DFT results

r2SCAN meta-GGA run on Hf5CP2N2 (No. 8) finished: mean distance from N to its 6 nearest neighbours = 2.388 Å, mean distance from P to its 6 nearest neighbours = 2.526 Å
DFT (PBE) run on Ta5NbN3 (No. 8) finished: mean distance from N to its 6 nearest neighbours = 2.165 Å
DFT (PBE) run on ZrHf5N6 (C2/m) finished: mean distance from N to its 6 nearest neighbours = 2.273 Å